{"compound": "the gas-phase oxidative addition CuCl + SiH2Cl2 → Cu(SiH2Cl)Cl2", "method": "ωB97M-V//ωB97X-D3(BJ)", "Eckart tunneling correction factor at 100 °C for the highest transition state on the triplet path": 1, "Eckart tunneling correction factor at 200 °C for the highest transition state on the triplet path": 1, "Eckart tunneling correction factor at 300 °C for the highest transition state on the triplet path": 1, "Eckart tunneling correction factor at 400 °C for the highest transition state on the triplet path": 1}
{"compound": "dissociative (e,2e) reaction of gas-phase AlCl2(NC4H8) leading to neutral AlCl2 and structurally rearranged NC4H8⁺", "system": "ligand: pyrrolidino", "method": "B2GP-PLYP-D3(BJ)//ωB97X-D3(BJ)", "remark": "not checked against measurements", "thermochemical threshold at 0 K [eV]": 9.16}